First-principles data

With r2SCAN, we obtain for monoclinic Sn$_{6}$Se$_{2}$Te$_{3}$S (C2, no. 5) a formation energy of -0.32 eV/atom.